Computed values

## NH2- and NH-covered beta-phase Si3N4(0001) (6.0 and 6.0 per nm², respectively), N atom (in C4H14N3Zr; bonded to 2 C and Zr; one of 2 alike) of the adsorbed product of the step N-Zr(NMe2)3* + NH3 → N-Zr(NH2)(NMe2)2* + HNMe2 (earlier: Zr(NMe2)4 binds at N-H and loses NMe2 as HNMe2), adsorption density 0.67 nm⁻²
HSE06 ΔSCF on r2SCAN+rVV10 geometries results
remark: its lab check passed, but had no case like this; the product may have lower forms
core-level N 1s binding energy (from the vacuum level of the adsorbate-free surface, calibrated to one measured line): 401.15 eV
core-level N 1s binding-energy shift (relative to the substrate's own line): 0.71 eV

## silanol-terminated SiO2 (α-cristobalite, (101) face) with 4.9 single ≡Si–OH sites per nm², N atom (in C6H18HfN3OZn; bonded to 2 C and Hf; one of 2 alike) of the adsorbed product of the step Zn-O-H* + Hf(NMe2)4 → Zn-O-Hf(NMe2)3* + HNMe2 (earlier: ZnMe2 binds at O-H and loses Me as CH4, then H2O replaces the grafted group's Me with OH, releasing CH4), adsorption density 0.61 nm⁻²
r2SCAN ΔSCF on r2SCAN+rVV10 geometries results
remark: its lab check passed, but had no case like this; the product may have lower forms
core-level N 1s binding energy (from the vacuum level of the adsorbate-free surface, calibrated to one measured line): 403.65 eV